Relaxed structures from a DFT study of Ga on As's site near the interface of pseudomorphic In0.5Ga0.5As on InP(001)

They can include metastable forms and reference structures, such as a clean host or a free molecule. Learned potentials proposed many of the starting structures, and made any amorphous part.

A periodic cell (As111Ga49In144P80, charge -2), relaxed in HSE06:
384
Lattice="11.8138 11.8138 0 -11.8138 11.8138 0 0 0 35.5036" pbc="T T T"
As -1.535 1.568 0.749
As 1.535 4.339 0.742
As -7.441 7.474 0.738
As -1.535 7.474 0.739
As 4.372 7.475 0.748
As -4.372 10.246 0.726
As 1.535 10.245 0.744
As -7.442 13.382 0.74
As -1.535 13.381 0.737
As 4.373 13.38 0.747
As -4.374 16.154 0.745
As 1.535 16.153 0.74
As 7.442 16.152 0.745
As -1.536 19.289 0.748
As 1.534 22.061 0.745
As 7.442 10.246 0.751
Ga 2.953 2.954 2.229
In 0 5.907 2.18
In 5.908 5.909 2.19
Ga -8.859 8.858 2.228
Ga -2.958 8.864 2.217
Ga 2.954 8.861 2.236
Ga 8.86 8.86 2.24
In -5.903 11.81 2.169
In -0.001 11.816 2.18
In 5.907 11.814 2.193
In 11.812 11.812 2.19
Ga -2.952 14.765 2.227
Ga 2.952 14.769 2.23
Ga 8.859 14.766 2.237
In 0.002 17.719 2.183
In 5.905 17.72 2.181
As -1.596 4.456 3.67
As 4.307 4.451 3.671
As -4.311 7.37 3.659
As 1.595 7.359 3.67
As -7.496 10.358 3.659
As -1.606 10.36 3.658
As 4.31 10.357 3.677
As 10.215 10.36 3.679
As -10.214 13.27 3.67
As -4.31 13.262 3.66
As 1.596 13.27 3.667
As 7.506 13.267 3.678
As -1.596 16.262 3.666
As 4.31 16.265 3.669
As -4.311 19.176 3.679
As 1.6 19.175 3.668
In -0.002 2.952 5.127
In -5.907 8.86 5.122
In -0.011 8.862 5.111
In 5.909 8.864 5.143
In -5.907 14.759 5.114
In 0 14.767 5.124
In 5.902 14.764 5.129
In 0.001 20.67 5.127
Ga -2.957 5.919 5.152
Ga 2.954 5.908 5.168
Ga -8.85 11.812 5.153
Ga -2.956 11.812 5.158
Ga 2.951 11.818 5.164
Ga 8.857 11.811 5.182
Ga -2.95 17.715 5.163
Ga 2.953 17.72 5.162
As -4.324 4.442 6.588
As 1.583 4.423 6.611
As -1.587 7.393 6.605
As 4.317 7.387 6.613
As -10.212 10.33 6.591
As -4.325 10.331 6.609
As 1.568 10.332 6.588
As 7.492 10.329 6.627
As -7.491 13.297 6.606
As -1.587 13.293 6.604
As 4.326 13.289 6.613
As 10.233 13.301 6.611
As -4.324 16.224 6.593
As 1.585 16.237 6.608
As -1.584 19.199 6.603
As 4.325 19.203 6.607
Ga 2.953 2.952 8.09
In -0.004 5.909 8.089
Ga -2.954 8.86 8.083
Ga 2.941 8.876 8.073
In -5.91 11.815 8.086
In 0.002 11.815 8.08
In 5.903 11.809 8.119
Ga -2.952 14.767 8.075
Ga 2.956 14.765 8.08
Ga 8.842 14.782 8.067
In -5.895 17.716 8.079
In -0.001 17.721 8.084
In 5.905 17.715 8.085
Ga -2.946 20.661 8.103
Ga 2.951 20.671 8.079
In 0.01 23.611 8.071
As -1.592 4.427 9.544
As 4.312 4.435 9.546
As -4.316 7.382 9.549
As 1.593 7.383 9.544
As -7.504 10.338 9.549
As -1.59 10.335 9.549
As 4.299 10.306 9.541
As 10.231 10.354 9.522
As -10.229 13.293 9.545
As -4.319 13.296 9.549
As 1.591 13.29 9.545
As 7.521 13.311 9.525
As -1.595 16.239 9.542
As -4.338 19.192 9.54
As 1.587 19.205 9.549
As 4.321 16.235 9.552
In 0 2.957 11.037
Ga -2.956 5.894 11.022
Ga 2.954 5.911 11.036
In -5.912 8.858 11.019
In 0.009 8.859 11.023
Ga -8.878 11.812 11.023
Ga -2.952 11.818 11.017
Ga 2.974 11.814 11.011
Ga 8.8 11.777 11.048
In 5.906 14.73 11.023
In -5.909 14.78 11.024
In 0.004 14.773 11.012
Ga -2.951 17.742 11.004
Ga 2.949 17.719 11.007
In -0.038 20.672 11.014
In 5.961 8.936 11.084
As -4.324 4.424 12.487
As 1.587 4.438 12.489
As -1.583 7.372 12.486
As 4.317 7.383 12.458
As -10.253 10.345 12.486
As -4.324 10.345 12.486
As 1.593 10.345 12.486
Ga 7.525 10.351 12.489
As -7.497 13.285 12.485
As -1.583 13.287 12.486
As 4.316 13.274 12.511
As 10.231 13.3 12.468
As -4.324 16.267 12.484
As 1.588 16.253 12.484
As -1.579 19.169 12.5
As 4.317 19.188 12.486
Ga 2.949 2.956 13.944
Ga -2.952 8.857 13.934
Ga 2.975 8.858 13.939
Ga 8.808 8.895 13.893
In 5.96 11.744 13.916
Ga 8.865 14.745 13.946
Ga -2.956 14.781 13.929
Ga 2.955 14.762 13.914
Ga 2.936 20.676 13.928
In 0.003 5.902 13.983
In 5.906 5.945 13.971
In -5.912 11.817 13.975
In 0.009 11.814 13.97
In 11.773 11.816 13.979
In 0.001 17.717 13.96
In 5.904 17.708 13.969
As -1.601 4.411 15.429
As 4.316 4.416 15.419
As -4.313 7.403 15.422
As 1.597 7.409 15.426
As -7.51 10.314 15.422
As -1.596 10.316 15.422
As 4.293 10.342 15.43
As 10.225 10.292 15.447
As -10.223 13.306 15.421
As -4.31 13.317 15.421
As 1.599 13.315 15.425
As 7.482 13.324 15.435
As -1.598 16.224 15.427
As 4.307 16.215 15.425
As -4.284 19.205 15.44
As 1.591 19.22 15.428
Ga 8.867 11.824 16.84
In -0.001 2.953 16.912
Ga -2.953 5.907 16.87
Ga 2.956 5.91 16.865
In -5.911 8.859 16.909
In 0.003 8.861 16.915
In 5.906 8.866 16.875
Ga -8.863 11.819 16.866
Ga -2.954 11.815 16.863
Ga 2.941 11.799 16.871
In -5.908 14.775 16.911
In -0.003 14.765 16.905
In 5.921 14.775 16.919
Ga -2.97 17.71 16.877
Ga 2.953 17.72 16.855
In 0.012 20.694 16.928
As 4.378 7.3 18.345
As 7.442 10.431 18.335
As 4.367 13.203 18.346
As 1.534 16.335 18.349
As -1.529 19.103 18.35
As -4.374 4.538 18.369
As 1.536 4.522 18.352
As -1.537 7.298 18.356
As -10.258 10.431 18.373
As -4.375 10.428 18.351
As 1.519 10.43 18.371
As -7.438 13.202 18.353
As -1.537 13.198 18.355
As 10.279 13.202 18.355
As -4.372 16.319 18.372
As 4.371 19.105 18.354
In 0.002 0.006 19.948
In -2.95 2.957 19.901
In 2.953 2.955 19.904
In 5.902 5.91 19.946
In -8.849 8.86 19.916
In -2.956 8.863 19.908
In 2.954 8.857 19.899
In 8.857 8.864 19.885
In 5.908 11.812 19.933
In -2.955 14.757 19.916
In 2.954 14.766 19.899
In -0.001 17.722 19.948
In -5.907 5.918 19.962
In 0 5.908 19.95
In -5.907 11.814 19.952
In -0.011 11.812 19.963
P 1.474 1.5 21.412
P -1.471 4.413 21.412
P -4.436 7.413 21.42
P 1.47 7.405 21.41
P 7.379 7.407 21.401
P -7.37 10.318 21.42
P -1.48 10.316 21.421
P 4.436 10.318 21.402
P -4.438 13.304 21.42
P 1.468 13.314 21.41
P 7.376 13.312 21.401
P -7.378 16.224 21.41
P -1.468 16.22 21.411
P 4.433 16.225 21.409
P 1.473 19.216 21.41
P -1.472 22.129 21.401
In 8.86 11.815 22.849
In 0.001 2.956 22.897
In -2.952 5.909 22.863
In 2.952 5.907 22.86
In -5.903 8.865 22.911
In 0 8.859 22.899
In 5.907 8.862 22.887
In -8.859 11.816 22.862
In -2.958 11.812 22.874
In 2.954 11.813 22.854
In -5.909 14.769 22.899
In 0 14.768 22.901
In 5.908 14.767 22.891
In -2.955 17.723 22.853
In 2.953 17.721 22.863
In -0.001 20.676 22.89
P 7.389 10.345 24.349
P -4.426 4.437 24.355
P 1.482 4.439 24.359
P -1.482 7.377 24.361
P 4.426 7.379 24.352
P -10.333 10.344 24.355
P -4.425 10.345 24.373
P 1.483 10.346 24.355
P -7.389 13.285 24.361
P -1.482 13.285 24.362
P 4.425 13.284 24.352
P 10.331 13.283 24.352
P -4.424 16.253 24.355
P 1.482 16.252 24.36
P -1.482 19.191 24.352
P 4.424 19.19 24.361
In -0.002 0.001 25.822
In -2.953 2.953 25.822
In 2.953 2.955 25.827
In -5.906 5.906 25.827
In 0.001 5.907 25.828
In 5.907 5.909 25.823
In -8.863 8.862 25.826
In -2.951 8.859 25.833
In 2.955 8.861 25.822
In 8.86 8.862 25.819
In -5.909 11.817 25.834
In 0.002 11.813 25.827
In 5.908 11.814 25.82
In -2.954 14.77 25.826
In 2.955 14.766 25.824
In -0.002 17.723 25.824
P 1.473 1.477 27.301
P -1.476 4.429 27.301
P 4.432 4.433 27.301
P -4.432 7.381 27.305
P 1.477 7.385 27.301
P 7.383 7.386 27.298
P -7.385 10.337 27.305
P -1.473 10.338 27.306
P 4.433 10.338 27.298
P 10.337 10.338 27.298
P -4.431 13.294 27.305
P 1.477 13.291 27.302
P 7.382 13.29 27.298
P -1.476 16.246 27.302
P 4.431 16.243 27.302
P 1.474 19.198 27.301
In -0.001 2.953 28.772
In -2.953 5.904 28.774
In 2.954 5.908 28.773
In -5.908 8.86 28.773
In 0.003 8.86 28.774
In 5.908 8.862 28.77
In -8.863 11.815 28.774
In -2.953 11.815 28.774
In 2.956 11.813 28.771
In 8.86 11.814 28.77
In -5.908 14.771 28.774
In 0.001 14.769 28.771
In 5.908 14.765 28.77
In -2.954 17.724 28.771
In 2.952 17.721 28.771
In -0.002 20.676 28.77
P -1.483 1.483 30.245
P 1.482 4.423 30.245
P -7.39 7.39 30.246
P -1.481 7.389 30.245
P 4.426 7.393 30.245
P -4.425 10.33 30.246
P 1.485 10.33 30.246
P 7.389 10.33 30.245
P -7.39 13.299 30.245
P -1.481 13.3 30.246
P 4.426 13.297 30.246
P -4.425 16.241 30.246
P 1.482 16.237 30.246
P 7.389 16.234 30.245
P -1.483 19.207 30.246
P 1.479 22.144 30.245
In 2.952 2.954 31.739
In 0.001 5.906 31.702
In 5.907 5.91 31.702
In -2.953 8.859 31.736
In 2.956 8.861 31.739
In 8.86 8.861 31.74
In -5.908 11.815 31.699
In 0.003 11.815 31.698
In 5.908 11.813 31.702
In 11.811 11.813 31.702
In -2.953 14.77 31.736
In 2.954 14.767 31.737
In 8.86 14.765 31.739
In -0.001 17.722 31.7
In 5.906 17.718 31.698
In 2.951 20.674 31.736
P -1.471 4.45 33.192
P 4.436 4.453 33.192
P -4.436 7.36 33.188
P 1.472 7.362 33.192
P -7.381 10.359 33.189
P -1.468 10.358 33.187
P 4.437 10.358 33.195
P 10.342 10.359 33.195
P -10.344 13.269 33.192
P -4.437 13.272 33.188
P 1.473 13.269 33.192
P 7.378 13.268 33.195
P -1.472 16.267 33.192
P 4.437 16.263 33.192
P -4.436 19.178 33.195
P 1.469 19.177 33.192
In -0.002 2.952 34.649
In -5.91 8.858 34.638
In 0.001 8.861 34.645
In -5.906 14.769 34.646
In 0.001 14.768 34.644
In 5.906 14.766 34.649
In -0.001 20.674 34.65
In -2.955 5.905 34.692
In 2.955 5.908 34.695
In 5.908 8.861 34.653
In -8.862 11.813 34.693
In -2.951 11.816 34.684
In 2.954 11.814 34.696
In 8.86 11.813 34.7
In -2.953 17.722 34.697
In 2.953 17.72 34.69
